Task: estimate the r²SCAN on HSE06 geometries result for F on O's site next to Mg on Al's site in α-Al2O3 (space group R-3c) (charge -1, spin 1/2, about C1 symmetry, nucleus: O with 4 Al at 1.85 to 2.02 Å, 2.02 Å from the atom with the most spin) (remark: this charge is never the stable one; in a test radical the isotropic part was over 25% off the all-electron value).
Answer: isotropic ¹⁷O hyperfine constant A_iso -90.7 MHz and ¹⁷O anisotropic hfi parameter (A∥ − a)/2 -5.38 MHz